Simulation summary

r2SCAN+rVV10 run on a shorted capacitor of tetragonal (P4mm) PbTiO3 (001) between SrO-ended SrRuO3(001) electrodes, 17 cation planes thick, ending in TiO2, cubic perovskite SrRuO3 strained to fit the film, abrupt single-domain model, with Al in place of all the outermost cations at its top interface, polarized toward the top interface, planes counted from the interface that the polarization points away from (remark: not checked against measurements) finished: out-of-plane polar cation–anion displacement δ_z in cation plane 13 = 0.29 Å, out-of-plane polar cation–anion displacement δ_z in cation plane 14 = 0.37 Å, out-of-plane polar cation–anion displacement δ_z in cation plane 15 = 0.29 Å, out-of-plane polar cation–anion displacement δ_z in cation plane 16 = 0.33 Å, out-of-plane polar cation–anion displacement δ_z in cation plane 17 = 0.04 Å
RPBE//rev-vdW-DF2 run on elementary step SiHBr* + * → SiH* + Br* on Mo₃Si(110) with Si termination finished: activation energy from the adsorbed reactant = 0.44 eV
transition-state theory on rev-vdW-DF2//r2SCAN+rVV10 run on 4H-SiC(0001̄) with bilayer-height steps and H termination away from the reaction site, reaction B(CH3)3(g) → B(CH3)2* + CH3* (dissociative adsorption) at two neighbouring atoms of a step's edge (bare Si and bare Si), 2.62 nm² supercell (remark: r2SCAN+rVV10 missed its lab check on barriers; a spin crossing wasn't calculated) finished: log10[k(1100 °C)/s⁻¹], starting from the adsorbed state = 12.1, log10[k(1350 °C)/s⁻¹], starting from the adsorbed state = 12.3, log10[k(1600 °C)/s⁻¹], starting from the adsorbed state = 12.4
PBEsol on r2SCAN+rVV10 geometries run on SrTiO₃ (perovskite), (110) film clamped to the lattice of BaSnO3, space group Cc, pseudocubic axes a ≤ b (remark: this method missed its lab check) finished: optical dielectric constant along the a axis = 5.46, ε_∞ (E ∥ b) = 5.46, ε_∞ along c = 5.09
rev-vdW-DF2//r2SCAN+rVV10 run on SiCl₄/α-Al₂O₃(0001) (clean surface), molecular adsorption, coverage 0.73 nm⁻² (remark: not checked against measurements; at best metastable, as a reacted form is lower in r2SCAN+rVV10) finished: adsorbate binding energy E_b (more negative = stronger binding) = -0.61 eV
r2SCAN + T-matrix and Boltzmann transport run on diamond cubic Si in Fd-3m, interstitial As, charge +1, no free-carrier scattering, 1e20 defects/cm³ (remark: this method missed its lab check on dopants that give free carriers) finished: mean phonon-defect scattering rate at 1 THz (force-constant perturbation only) = 0.39 ns⁻¹, mean phonon-defect scattering rate at 1.5 THz (force-constant perturbation only) = 2.7 ns⁻¹, mean phonon-defect scattering rate at 2 THz (force-constant perturbation only) = 16 ns⁻¹, mean phonon-defect scattering rate at 3 THz (force-constant perturbation only) = 200 ns⁻¹, mean phonon-defect scattering rate at 4 THz (force-constant perturbation only) = 140 ns⁻¹, mean phonon-defect scattering rate at 6 THz (force-constant perturbation only) = 140 ns⁻¹
RPBE//rev-vdW-DF2 run on MoOCl₄* → MoOCl₃* + Cl* on Mo(110) precovered with 23.2 B/nm², supercell area of 1.12 nm² (remark: an adsorbed state may be short-lived) finished: activation energy from the adsorbed reactant = 0.37 eV
DFT-PBEsol run on interstitially C-doped (101)[010] STGB in theta-phase CuAl₂, areal solute density 1.08 atoms/nm² (remark: not checked against measurements; a lower structure of the clean boundary exists) finished: E_seg (best site, relative to the matching site in bulk CuAl₂, negative if bound) = -0.63 eV
DFT-r2SCAN run on Σ3 (55-1)/(117)[1-10] asymmetric tilt grain boundary in fluorite NiSi2 (remark: not checked against measurements) finished: γ_GB = 0.763 J m-2, excess volume per unit area = 0.35 Å
HSE06-D3(BJ)//r2SCAN+rVV10 run on clean GaAs(001)-c(4×4)α surface, neutral C atom on As's site, 1.28 nm² supercell (remark: r2SCAN+rVV10 missed its lab check; its electronic state is in doubt; may include the trapping of the dopant's carrier) finished: segregation energy from the eighth atomic layer to the top atomic layer (negative if favourable) = 0.00 eV, segregation energy from the eighth atomic layer to the second atomic layer (a fourfold site) (negative if favourable) = -0.63 eV, segregation energy from the eighth atomic layer to the second atomic layer (a fourfold site next to two anions) (negative if favourable) = 0.16 eV, segregation energy from the eighth atomic layer to the second atomic layer (a threefold site) (negative if favourable) = 0.16 eV, segregation energy from the eighth atomic layer to the second atomic layer (a threefold site next to one anion) (negative if favourable) = -0.12 eV, segregation energy from the eighth atomic layer to the fourth atomic layer (negative if favourable) = -0.34 eV
r2SCAN ΔSCF on r2SCAN+rVV10 geometries run on gaseous tris(tert-butyl)gallium (Ga(tBu)3), C atom (bonded to 3 H and C; one of 9 alike), in the isolated-molecule limit (remark: its lab check passed, but lacked some of these elements) finished: C 1s CEBE (vs. vacuum, calibrated to one measured line) = 289.98 eV, E_B(C 1s) − E_B(C 1s of C bonded to 4 H in gas-phase CH₄) = -0.86 eV, initial-state contribution to the carbon 1s chemical shift from carbon with 4 bonded hydrogen neighbours in CH₄ vapour = 0.16 eV, final-state component ΔE_final of the C 1s shift from C bonded to 4 H in CH₄ gas = -1.02 eV
transition-state theory on HSE06-D3(BJ)//r2SCAN+rVV10 run on amorphous Si3N4 with 4.3 NH2 and 4.3 NH per nm², reaction N-H* + HfI4 → N-HfI3* + HI at a full inhibitor layer of acetic acid (bound by AcOH + NH2* → C2H3O2* + NH3; 4.3 per nm²), 1.16 nm² cell, gas at 10 Pa (remark: not checked against measurements; its edge-sharing tetrahedra may be unusually reactive; one patch of a glass that a learned potential made; the slab has a lower form; with estimated vibrations) finished: Arrhenius E_a of the reaction from the adsorbed state at 250 °C = 1.68 eV, log10[k(250 °C)/s⁻¹] for the adsorbed precursor state reacting = -3.0, log10(k_rev/s⁻¹) at 250 °C = 9.2, base-10 logarithm of the reactive sticking coefficient, 250 °C = -6.4